Simulation summary

r2SCAN+rVV10 gives the lutetium tin oxide Lu2SnO4 [P-1] a cell volume per atom of 15 Å^3/atom.
r2SCAN gives an intermetallic PrCd3(2 1 1) slab [Fm-3m] a workfunction of 3.5 eV.
r2SCAN predicts that the potassium thallium bismuth fluoride K2TlBi2F10 [P4/mbm] has a magnetization M of 0.0 μB per atom.
diffusion Monte Carlo on cohesion (with LDA's fixed nodes, against r2SCAN) predicts that Sb(TeO3)Cl [R32] has a cohesive energy correction ΔE_coh from diffusion quantum Monte Carlo of -0.12 eV per atom.
r2SCAN+U gives LiFe2TcO6 [P1] a D_calc of 5.08 g/cm3 and an energy above the convex hull of competing phases of 73 meV per atom.
r2SCAN+D4 predicts that Y2Sb6Si2B9N9Te6 [P3] has a D_calc of 4.29 g/cm3 and an energy above the convex hull of competing phases of 35 meV per atom.
r2SCAN+rVV10 predicts that intermetallic La2Th2Pu [Immm] has a cell volume per atom of 32 Å^3/atom.
r2SCAN predicts that the (001) surface of FePdSi [Pnma] has a specific surface energy of 1.7 J m-2.
optB86b-vdW gives the barium lead telluride Ba5Pb2Te4 [R-3m] a magnetization M of 0.0 μB per atom.
HSE06 gives the aluminum tungsten oxide Al2WO6 [P42/mnm] a computed Eg^dir of 3.14 eV, a D_calc of 6.43 g/cm3 and an energy above the convex hull of competing phases of 42 meV per atom.
r2SCAN gives intermetallic TaSn [P4/m] a cell volume per atom of 20 Å^3/atom.
r2SCAN+U gives Pb2ZrMoO6 [C2] a largest atomic magnetic moment of 1.06 Bohr magnetons, a μ_0M_s of 0.00 T and an energy change from FM to the most stable non-FM ordering of -24 meV per magnetic atom.